First-principles data

compound & space group & case & method & remark & result \\
\hline
intermediate in the aqueous cleavage of the Si-O bond of Si(OSiH3)3-OH (a cluster model of SiO2) by OH⁻ with N(CH3)4⁺ & - & 3 further explicit waters, etchant at 1 mol/L, its parts already together, associative path; at this point: adduct & ωB97M-V/SMD//B3LYP-D4 & - & WBI of the Si–O bond to the leaving group 0.67; q_IAO(central Si) 1.84 e; IAO partial charge of the leaving oxygen atom -0.87 e \\
amorphous indium-zinc oxide (5:1 In:Zn) & - & In atom (bonded to 6 O; 2.95 Å from the defect) at interstitial H (charge -1; as a hydroxyl; nearest metals In at 2.6 Å, In at 2.6 Å, In at 2.7 Å, Zn at 2.9 Å and In at 2.9 Å) & LAK on r²SCAN geometries & such values missed their lab check, which had only other elements; a learned potential made the glass; it may ionize in a larger cell; metals trap two of the electrons, and in HSE06 such forms are almost never as stable as charge +1; includes a lasting rearrangement of the glass & nuclear quadrupole interaction constant C_Q(¹¹⁵In) -115 MHz \\
nitrogen on the oxygen site near the interface of a-Al2O3 on a-InGaZn4O7 & - & 2.3 Å from interface 1 in a-Al2O3, coordinated by 4 Al & HSE06 & one site in one model; includes a wider rearrangement of the stack; not converged with the cell's size; this method missed its lab check; includes rebonding & configuration-coordinate difference ΔQ between the +4 and 0 charge states 25.2 amu^½ Å \\
CH2 adsorbed on Rh(111) precovered with 1.3 hfac per nm² & - & 1.57 nm² cell, hfac: hexafluoroacetylacetonate & rev-vdW-DF2 & this method missed its lab check on clean surfaces; the clean surface's cell may differ in width & change in adsorption energy relative to the clean surface (positive = weaker binding) -0.01 eV \\
Si32P4O74 supercell representing PSG with Si/P = 8 & - & reaction P-O + H2S → P-SH + H-O of one molecule with one P-O bond, at one 1.59 Å bond picked for a low transition state and for a low product, with the attacked P bonded to 4 O, and the leaving O to 1 P and 1 Si at an angle of 136° to the bond, in the product & r²SCAN+rVV10 & the glass is a bond-switching model & net charge on the attacked P by Bader partitioning 3.32 e; Bader charge of the leaving oxygen -1.48 e; AIM charge on the sulfur atom from the reactant molecule -0.39 e; transferred-H Bader charge 0.67 e \\
W atom inserted into amorphous GeSe & - & net charge 0, mean of the cells & DD-PBE0 on r²SCAN geometries & not checked against measurements; a learned potential made the glass; a saddle is unconfirmed; a lower path may be missing & Em (10 Å, from lowest-energy site) 3.06 eV \\
Ge & - & Fe(i), neutral defect with 2 unpaired electrons, concentration 1 × 10²⁰ cm⁻³ & r²SCAN + T-matrix and Boltzmann transport & this method missed its lab check; leaves out scattering by the defect's spin or reorientation; sensitive to a small gap between the defect's levels & avg. phonon-defect scattering rate (ΔIFC only, f = 0.5 THz) 0.016 ns⁻¹; avg. phonon-defect scattering rate (ΔIFC only, f = 1 THz) 0.28 ns⁻¹; avg. phonon-defect scattering rate (ΔIFC only, f = 1.5 THz) 2.5 ns⁻¹; avg. phonon-defect scattering rate (ΔIFC only, f = 2 THz) 32 ns⁻¹; avg. phonon-defect scattering rate (ΔIFC only, f = 3 THz) 25 ns⁻¹; avg. phonon-defect scattering rate (ΔIFC only, f = 4 THz) 17 ns⁻¹ \\
O_i in the interfacial region of Al2O3 on Ge(001) & - & 0.1 Å into the amorphous Al2O3 from interface 2, the lower (001) face of Ge against Al2O3, bonded to 1 Al + 2 Ge at charge 0, bonded to 2 Ge at charge -2 & r2SCAN & one site in one model; one charge is only metastable; includes a wider rearrangement of the stack; its rebonding leaves an atom further out short of a bond; the defect moves or rebonds away from this site; not converged with the cell's size; the same calculation in HSE06 missed its lab check & Fermi energy relative to the Ge VBM at which charge states 0 and -1 are equally stable 1.50 eV; Fermi energy relative to the Ge VBM at which charge states 0 and -2 are equally stable 0.89 eV; Fermi energy relative to the Ge VBM at which charge states -1 and -2 are equally stable 0.28 eV \\
HfSiO4 & I41/amd & Si(Hf)-Al(Si), defect charge of -1 & r2SCAN & - & Si Bader charge (one atom, 3.1 Å from the defect center) 3.19 e; O Bader charge (one atom, 3.6 Å from the defect center) -1.55 e; O Bader charge (one atom, 3.8 Å from the defect center) -1.47 e; Si Bader charge (one atom, 3.9 Å from the defect center) 3.18 e; Hf Bader charge (one atom, 4.3 Å from the defect center) 2.73 e \\
AlN & P63mc & brittle cleavage along a (10-10) sheet of Ge solutes occupying Al lattice sites, wurtzite, 1.62 Ge atoms/nm² (1 per 4 primitive surface cells), charge-neutral supercell, cleaved across an interlayer spacing of 1.79 Å, both faces terminated by Al and N & HSE06 on r²SCAN geometries & not checked against measurements; may depend on the slab's thickness & change in relaxed work of separation per Ge atom (bulk-to-surface segregation energy, negative if embrittling) -2.91 eV; relative shift of the relaxed separation work from the pure-crystal value -16.2 %; relaxed work of separation W_sep (both surfaces combined) 3.92 J m⁻² \\
InAlP2 & P-4m2 & interstitial C & HSE06 & a lower state may be missing; a charge may not be stable; this method missed its lab check & highest thermodynamically stable charge state 2 e \\
monoclinic ZrO2 & - & N(O)-Cl(O), charge +3, spin 1/2, on the O site with 3 Zr at a mean 2.09 Å and the O site with 3 Zr at a mean 2.09 Å, about C1 symmetry, nucleus: Zr with 7 O at 2.03 to 2.28 Å, 3.1 Å from the atom with the most spin & HSE06 & - & CQ(⁹¹Zr) -27.7 MHz; EFG asymmetry parameter η 0.65; spin density integrated over the atom's Voronoi cell 0.011 electrons; s contribution to the site's PAW-sphere spin magnetisation 0.003 electrons; p-projected spin magnetization within the atom's PAW sphere 0.001 electrons; d contribution to the site's PAW-sphere spin magnetisation 0.006 electrons \\
α-cristobalite SiO2(101) with a single-silanol density of 4.9 nm⁻² & - & band of the O-H stretch of OH bonded to Mo (one mode per cell) at the reacting site after the step O-MoCl3(OH)* + H2O → O-MoCl2(OH)2* + HCl (earlier: MoCl5 binds at O-H and loses Cl as HCl, then H2O replaces the grafted group's Cl with OH, releasing HCl), supercell cross-section 1.6 nm² & rev-vdW-DF2 & not checked against measurements; the product may have lower forms & infrared band strength per cell for out-of-plane polarisation 1.1 km/mol \\
gaseous VEt3(OH) & - & name: triethyl(hydroxo)vanadium & B2GP-PLYP-D3(BJ)//ωB97X-D3(BJ) & not checked against measurements; spin-contaminated & negative-ion vertical detachment energy 1.72 eV \\
alpha-Al2O3 & R-3c & Zr(Al)-Zn(Al), charge -1, spin 1/2, about C1 symmetry, nucleus: Zn with 6 O at 1.91 to 2.24 Å, part of the defect, 2.82 Å from the atom with the most spin & PBEsol on HSE06 geometries & - & eQV_zz/h (⁶⁷Zn) 17.6 MHz; spin density integrated over the atom's Voronoi cell 0.009 electrons \\
single Ti adatom on Au(111) with both in-plane lattice constants reduced by 1.5% & - & - & transition-state theory on r²SCAN+rVV10 & not checked against measurements; the adatom is metastable, as it's lower once it enters or rearranges the surface; the prefactor is assumed, and may be tenfold off & adatom-surface atom exchange rate per path at 25 °C 2e+06 s⁻¹; adatom-surface atom exchange rate per path at 100 °C 3.4e+07 s⁻¹; adatom-surface atom exchange rate per path at 250 °C 8.6e+08 s⁻¹; adatom-surface atom exchange rate per path at 400 °C 5.2e+09 s⁻¹ \\